DFT results

C<sub>14</sub>H<sub>18</sub>CoN<sub>12</sub>O<sub>8</sub> (space group P-1, triclinic) by r2SCAN+rVV10 -> opposite-spin valence band edge below the VBM 0.37 eV, spin splitting between the conduction band edges 0.05 eV